r2SCAN meta-GGA predicts that a neutral Ge-on-Pd antisite (next to 2 Ge and 10 Pd) in Pd8Ge [I4/mmm] (27-atom cell, Pd-rich) has a formation energy of 0.2 eV.
r2SCAN meta-GGA predicts that neutral antisite scandium on the gallium sublattice in cubic ScCoNiGa [F4̄3m, no. 216] (32-atom cell, chemical potentials of the pure elements) has a formation energy of 1.1 eV.
r2SCAN meta-GGA predicts that a neutral vacant copper site in trigonal Ag₄CuIn₃ [P3m1, no. 156] (32-atom cell, chemical potentials of the pure elements) (remark: doubtful: the cells may differ in a second way, such as a distortion that only some of them made, so their differences needn't come from the stated change) has a formation energy of 0.0 eV.
r2SCAN meta-GGA gives neutral oxygen in an interstitial position in cubic TaCo₄Ag [F4̄3m, no. 216] (24-atom cell, chemical potentials of the pure elements) a formation energy of -0.8 eV.